Computed values

With DFT-r2SCAN, we obtain for the (103) facet of Dy₃S₂Si (space group Immm, orthorhombic) (remark: on (103), with the saddle 0.02 eV below the gas) an energy barrier for dissociating gaseous NH₃ on the surface (r²SCAN) of 0.00 eV.